First-principles data

Task: estimate the r²SCAN+rVV10 result for Li2IrCl6 [R-3].
Answer: bulk elastic modulus 20 GPa

Q: What does DFT-r2SCAN give for Pr(HF)(BF4)2F [P21/m]?
A: The bulk elastic modulus is 42 GPa.